am-Ga2O3, Ga atom (neighbours O at 1.83, 1.83, 1.86 and 1.88 Å; nearest metal Ga at 2.87 Å; 3.99 Å from the defect) at interstitial H (charge 0; as a hydroxyl; nearest metals Ga at 2.1 Å, Ga at 2.5 Å, Ga at 2.6 Å, Ga at 3.0 Å and Ga at 3.0 Å)
functional: HSE06 on r²SCAN geometries
remark: a learned potential made the glass; it may ionize in a larger cell; this form is never the stable one in HSE06
atomic s spin population ρ_s in the PAW sphere: 0.004 electrons
p-projected spin density integrated over the atomic PAW sphere: 0.002 electrons
d-projected spin population within the atomic PAW sphere: 0.001 electrons

bare W(110), C atom (in C5MoO5; bonded to O and Mo; one of 3 alike) of the adsorbed product of the step Mo(CO)6 → Mo(CO)5* + CO*, coverage 0.88 per nm²
functional: PBEsol ΔSCF on r²SCAN+rVV10 geometries
remark: its lab check passed, but had no case like this; the product may have lower forms
C 1s binding energy (referenced to the Fermi level, calibrated to one measured line): 285.91 eV

α-cristobalite SiO2(101) with 4.9 single silanols per nm², reaction O-SiH2(NEt2)* + NH2 → O-SiH(NEt2)* + NH3 (hydrogen abstraction by a radical; following O-H* + SiH2(NEt2)2 → O-SiH2(NEt2)* + HNEt2; the grafted Si is bonded to one O of the surface), 1.63 nm² cell
functional: transition-state theory on HSE06-D3(BJ)//r²SCAN+rVV10 with a ωB97M-V cluster correction
remark: not checked against measurements; depends by tenths of an eV on whether the radical is hydrogen-bonded; depends on whether the radical takes a hydrogen bond
log10 of the rate constant (s⁻¹) for reaction from the adsorbed state at 300 °C: 10.0
log10 of the rate constant (s⁻¹) for reaction from the adsorbed state at 400 °C: 10.3

vanadium–lead neutral-atom pair in isolation, lowest electronic state found, classical scattering, repulsive part of the potential, vs. center-of-mass energy
functional: scalar-relativistic LDA
remark: not checked against measurements
momentum transfer cross-section σ_mt at a collision energy of 100 eV: 4.83 Å²
momentum transfer cross-section σ_mt at a collision energy of 300 eV: 2.99 Å²
momentum transfer cross-section σ_mt at a collision energy of 1000 eV: 1.63 Å²
momentum transfer cross-section σ_mt at a collision energy of 3000 eV: 0.879 Å²